[optB88-vdW//rev-vdW-DF2] SiI3CH3* decomposition to CH3* and SiI3* over the Si-terminated (210) facet of TiSi (lattice parameters ordered b < c < a) (remark: not checked against measurements; an adsorbate has partly split): energy of reaction with all species adsorbed separately = 0.05 eV
[harmonic transition-state theory on rev-vdW-DF2] dissociation of adsorbed AlH3(N(CH3)3) into adsorbed AlH2(N(CH3)3) and an adsorbed H atom on the Al/Ni-terminated (110) surface of NiAl (remark: this method missed its lab check on barriers): log10 k_fwd (s⁻¹) at 200 °C = 12.4, log10 k_fwd (s⁻¹) at 300 °C = 12.6, log10 k_fwd (s⁻¹) at 400 °C = 12.7, lg(k_rev/s⁻¹) at 300 °C, site-normalised, unit coverages = 11.4, log10 of the probability of reaction per surface impingement from the gas at 300 °C = 0.0
[r²SCAN] In2O3 in the amorphous phase, In atom (bonded to 6 O; 3.82 Å from the defect) at interstitial H (charge +1; as a hydroxyl; nearest metals In at 2.5 Å, In at 2.6 Å, In at 2.9 Å, In at 3.1 Å and In at 3.3 Å) (remark: such values missed their lab check, which had only other elements; a learned potential made the glass; the structure isn't a minimum in HSE06): ¹¹⁵In quadrupole coupling C_Q (eQV_zz/h) = -184 MHz, EFG tensor asymmetry = 0.71
[GGA-PBEsol] Cu2Al3 intermetallic (#164), O in an interstitial position (remark: not checked against measurements): formation energy relative to the most stable O site in the extreme Cu-rich limit, where a native defect has zero formation energy = 0.78 eV, formation energy relative to the most stable O site in the extreme Al-rich limit, where a native defect has zero formation energy = 1.18 eV, formation energy relative to the most stable O site, at the midpoint of the chemical potential range = 0.98 eV
[RPBE//rev-vdW-DF2] RhSi (Pnma), (110) surface, outer planes as cut: Si/Rh2/Si/Si at depths of 0.0/0.5/1.0/1.4 Å, axes: 5.6 × 3.1 × 6.4 Å (remark: not checked against measurements): electron work function = 4.5 eV
[ωB97X-D3(BJ)] gaseous HfH3Cl, name: chlorotrihydridohafnium: distance between the central Hf atom and a coordinating H atom = 1.844 angstrom, internuclear separation R(Hf–Cl) = 2.320 angstrom, θ(Cl–Hf–H) = 110 degrees, θ(H–Hf–H) = 109 degrees
[r2SCAN-D4//PBE0-D3(BJ)] the gas-phase reaction SiMe(OMe)3 + H2O → SiMe(OH)(OMe)2 + MeOH (remark: not checked against measurements; the barrier from the reactants' complex may be much higher): single-step enthalpy barrier at 298 K from separated reactants = 83.1 kJ/mol
[r2SCAN on r2SCAN+rVV10 geometries] α-cristobalite SiO2(101) slab with single (Q3) silanols at a coverage of 4.9 nm⁻², adsorbed product of the step O-WCl4* + H2O → O-WCl3(OH)* + HCl (earlier: WCl5 binds at O-H and loses Cl as HCl), θ = 0.61 nm⁻² (remark: the product may have lower forms): vacuum level (VL) shift due to the adsorbate, referenced to the adsorbate-free surface = 0.21 eV
[HSE] zinc blende GaP (#216), Ru atom occupying a Ga lattice site, total magnetic moment 0 μB for q = +1 and 1 μB for q = 0: ΔQ (+1/0) = 2.11 amu^½ Å, maximum ionic displacement between the +1 and 0 charge states = 0.14 angstrom
[r2SCAN+rVV10 on r2SCAN geometries] Co atom inserted into amorphous Si2N2O, -1 charge state, Fermi level at the middle of the gap, averaged over supercells using the most stable site in each (remark: not checked against measurements; a learned potential made the glass; the guest binds to a flaw of the glass in some cells; the glass settled further in some cells): solution energy with bulk cobalt as the reference state = 2.37 eV, solution energy with a gas-phase Co atom as reference = -2.53 eV
[harmonic transition-state theory on RPBE//rev-vdW-DF2] the reaction OSiO* → SiO* + O* on Ir(211): log10 k_fwd (s⁻¹) at 200 °C = 0.3, log10 k_fwd (s⁻¹) at 300 °C = 2.6, log10 k_fwd (s⁻¹) at 400 °C = 4.1, lg(k_rev/s⁻¹) at 300 °C, site-normalised, unit coverages = 0.0
[HSE06 ΔSCF] SiO2 on the polar faces of 4H-SiC, Si atom (bonded to 4 C at 1.88 to 1.97 Å; bonded to the added C; 0.7 Å into the 4H-SiC from the interface at the Si face (0001) of 4H-SiC) at interstitial C (charge 0; 1.0 Å into the amorphous SiO2 from the interface at the Si face (0001) of 4H-SiC) in a stack (remark: atoms' shifts narrowly missed their lab check; one small model of the interface; a bond of the stack has broken; the frozen core made Si's shifts 12% too large in test molecules): Si 2p chemical shift relative to the same atom in the absence of the defect = 0.45 eV
[HSE06 on r2SCAN geometries] P42/mnm phase of SnO2 containing 1.7×10²¹ arsenic atoms per cm³ in place of 6.25% of its tin atoms, neutral dopants in a periodic supercell, undoped r2SCAN lattice parameters, without SOC (remark: not checked against measurements): dopant-induced VB edge shift (host-core reference) = 0.002 eV, unfolded spectral weight of the valence band maximum = 99 %, arsenic character of the valence band edge = 0.0 %, host-core-aligned shift of the conduction band minimum (CBM) with doping = -0.645 eV, spectral weight retained by the conduction band edge = 87 %, As contribution to the conduction band minimum = 9.4 %
[HSE06 on r2SCAN+rVV10 geometries] tetragonal (P42/nmc) HfO2 with La on 6.25% of the cation sites, Al on 6.25% of the cation sites and compensating vacancies on 3.12% of the O sites, stress-free, one quasi-random Hf28La2Al2O62 cell (remark: the same calculation in r2SCAN+rVV10 missed its lab check; the polar phase is strongly distorted; the tetragonal cell is distorted, and is tetragonal only on average): energy difference from the polar Pca2_1 phase, E − E(Pca2_1) = -37.9 meV per formula unit
[ωB97M-V//ωB97X-D3(BJ)] gas-phase dissociative ionization e⁻ + Al(SiMe3)Cl → Al(SiMe3) + Cl⁺ + 2 e⁻ (remark: not checked against measurements): thermodynamic threshold (T = 0 K) = 16.96 eV
[ωB97M-V//ωB97X-D3(BJ)] gas-phase dissociation 4-CF3C6H4NH2⁺ → C7H4F3 (SMILES FC(F)(F)c1cc[c]cc1) + NH2⁺, parent molecule: 4-(trifluoromethyl)aniline (remark: not checked against measurements): ΔE_diss(0 K) = 7.66 eV
[RPBE//rev-vdW-DF2] the reaction Ti(CH3CH(CH3)O)4(NH3)* → Ti(CH3CH(CH3)O)4(NH2)* + H* on N/Ti-terminated TiN(100) (remark: this method puts whole depositions too far uphill): energy of reaction with all species adsorbed separately = -0.33 eV
[HISS] N on O's site in amorphous In-Ga oxide (In:Ga = 3:1), at an O site originally bonded to Ga at 1.82 Å, In at 2.23 Å, In at 2.24 Å (remark: a learned potential made the glass; not checked against measurements, and a related check on crystals missed; one site in one model): trap depth Ec − Et (-1/+1) = 0.85 eV, trap level Et − Ev (-1/+1) = 2.35 eV
[scalar-relativistic CCSD(T)] isolated neutral Ag–La diatomic system, lowest state identified, atoms colliding head-on, vs. initial relative kinetic energy (remark: not checked against measurements): minimum internuclear distance at a collision energy of 1 eV = 2.148 angstrom, minimum internuclear distance at a collision energy of 3 eV = 2.010 angstrom, minimum internuclear distance at a collision energy of 100 eV = 1.221 angstrom, minimum internuclear distance at a collision energy of 300 eV = 0.983 angstrom, minimum internuclear distance at a collision energy of 1000 eV = 0.728 angstrom
[ωB97X-D3(BJ)] the gas-phase abstraction RhH(CO)4 + OH → Rh(CO)4 + H2O: net atomic charge of Rh in the first product by Hirshfeld partitioning = 0.12 e, length of the newly formed O–H bond in the second product = 0.96 angstrom, MBO of the newly formed O–H bond in product 2 = 1.00, Hirshfeld partial charge q(O) in the second product = -0.33 e
[B3LYP-D4/C-PCM with no outer waters] [MoO3(C2H4NO2)(H2O)]⁻ anion in water, distorted octahedral, singlet, ligand bound by 1 amine N and 1 carboxyl O; ligand, in any protonation state: glycinate: Mo–O_carboxyl bond distance = 2.169 angstrom, Mo–N coordination bond length for the ligand's amine group = 2.340 angstrom, shortest bond length from Mo to oxo = 1.734 Å, longest bond length from Mo to oxo = 1.747 Å, Mo–OH₂ distance = 2.456 angstrom
[binary-encounter-Bethe (BEB) theory on Hartree-Fock orbitals with an ωB97M-V threshold] gaseous BiI3, name: bismuth triiodide (remark: not checked against measurements): Maxwellian-averaged ionization rate coefficient at an electron temperature of 2 eV = 1.2e-15 m³/s, Maxwellian-averaged ionization rate coefficient at an electron temperature of 3 eV = 8.2e-15 m³/s, Maxwellian-averaged ionization rate coefficient at an electron temperature of 5 eV = 4.5e-14 m³/s, Maxwellian-averaged ionization rate coefficient at an electron temperature of 10 eV = 1.9e-13 m³/s
[transition-state theory on r2SCAN+rVV10] non-crystalline Si3N4 with 4.3 surface NH2 and 4.3 surface NH per square nanometer, tricarbonyl(1,3-cyclohexadiene)ruthenium adsorbed on a full inhibitor layer of acetic acid (bound by AcOH + NH2* → C2H3O2* + NH3; 4.3 per nm²), in-plane cell area 1.16 nm² (remark: not checked against measurements; one patch of a glass that a learned potential made; the slab has a lower form; with estimated vibrations): log10 of the frequency factor for molecular desorption in s⁻¹ at 250 °C = 18.1
[harmonic transition-state theory on optB88-vdW//rev-vdW-DF2] decomposition of the SiN adsorbate to N and Si adatoms on mixed Al/Co-terminated CoAl(110) (remark: the same calculation in rev-vdW-DF2 missed its lab check on barriers): log10 k_fwd (s⁻¹) at 200 °C = 4.9, log10 k_fwd (s⁻¹) at 300 °C = 6.2, log10 k_fwd (s⁻¹) at 400 °C = 7.2, lg(k_rev/s⁻¹) at 300 °C, site-normalised, unit coverages = 6.0
[ωB97M-V//ωB97X-D3(BJ)] gas-phase fragmentation of the RuF(CO)⁻ anion to RuF⁻ and neutral CO (remark: not checked against measurements): ΔE_diss(0 K) = 2.72 eV
[r²SCAN] aluminum oxide Al2O3, struck O lattice atom, corundum-type, 4-fold Al coordination, 190-atom cell, T = 0 K, single 42.8 eV recoil event, launched ~3° off one of its bond axes toward the bonded atom, 3° from the vector to a bonded neighbor and 120° from [0001], aimed to pass 0.1 Å from the Al atom 1.9 Å ahead (remark: not checked against measurements): maximum potential energy along the trajectory relative to the perfect crystal = 31.62 eV
[PBEsol on rescaled r2SCAN geometries] molybdenum phosphide MoP (#187), freestanding NW (wire axis ∥ [2-1-10], D = 1.58 nm), 44 atoms/cell, cell formula Mo22P22, 300 K, I ∥ wire axis (remark: not checked against measurements; functionals differ widely on its moments; the k-mesh may miscount a channel): Sharvin conductance at a Fermi-level offset of -0.2 eV = 9.83 G₀, Sharvin conductance at a Fermi-level offset of -0.1 eV = 9.86 G₀, Sharvin conductance at a Fermi-level offset of +0.1 eV = 12.5 G₀, Sharvin conductance at a Fermi-level offset of +0.2 eV = 10.3 G₀
[a collision-limit estimate on r2SCAN-D4//PBE0-D3(BJ)] gas-phase reaction SiH3(nPr) → SiH3 + nPr (remark: not checked against measurements): log10 of the upper limit to the high-pressure-limit rate constant (s⁻¹) at 200 °C = -16.4, log10 of the upper limit to the high-pressure-limit rate constant (s⁻¹) at 300 °C = -10.2, log10 of the upper limit to the high-pressure-limit rate constant (s⁻¹) at 400 °C = -5.9
[LAK on r2SCAN geometries] amorphous In-Ga oxide (In:Ga = 1:1), Ga atom (bonded to 5 O; 2.66 Å from the defect) at an O vacancy holding one H (charge +1; as H on metal; the missing O was bonded to 2 In and 2 Ga; nearest metals In at 2.2 Å, Ga at 2.4 Å, Ga at 2.4 Å, In at 2.8 Å and Ga at 3.4 Å) (remark: such values missed their lab check; a learned potential made the glass; the sign means little, as η is near 1): ⁷¹Ga quadrupole coupling C_Q (eQV_zz/h) = 13.9 MHz
[PBEsol ΔSCF on r2SCAN+rVV10 geometries] clean (110) surface of RuAl, surface Ru atom (bonded to 6 Al and 4 Ru, and to Xe of the adsorbate; level with the adsorbate-free surface's top heavy atom) beside reacted XeF2 (split into Xe (on Ru), F (on Al) and F (on Al and Ru)), θ = 1.00 nm⁻² (remark: its lab check passed, but had no case like this; its calibration, in a metal, may not carry over; other products may be lower): Ru 3d5/2 core-level binding energy relative to EF (calibrated against one experimental peak) = 278.62 eV
[RPBE] coherently strained Zn on Ir(100) (remark: the same calculation in r2SCAN+rVV10 missed its lab check on wetting): per-atom energy of deposited monolayer 1 relative to the unstrained bulk metal (negative if the film wets the substrate) = -0.99 eV, energy cost per atom of growing monolayer 2 from strain-free bulk metal = 0.01 eV, energy cost per atom of growing monolayer 3 from strain-free bulk metal = 0.01 eV, difference in surface energy between the 1 ML-covered and clean substrate, film atoms referenced to the bulk metal = -2.09 J/m^2, Eb per atom at 1 ML vs. free atoms (positive = bound) = 1.73 eV, first-monolayer subsurface energy relative to the surface overlayer, per atom (negative if burial is favoured) = 0.96 eV
[r²SCAN] a-InGaZnO (In:Ga:Zn = 3:1:1), O atom (bonded to 4 In; 3.74 Å from the defect) at interstitial H (charge +1; as a hydroxyl; nearest metals Zn at 2.4 Å, Zn at 2.4 Å, In at 2.6 Å, Zn at 2.8 Å and Zn at 2.9 Å) (remark: not checked against measurements; a learned potential made the glass; without the cell's charged background, about 0.2 eV higher per unit of positive charge; with the core hole its sign may differ): initial-state oxygen 1s core-electron binding energy minus its mean value in the film without defects = 0.44 eV, initial-state ΔBE(O 1s) vs. the same atom without the defect = 0.08 eV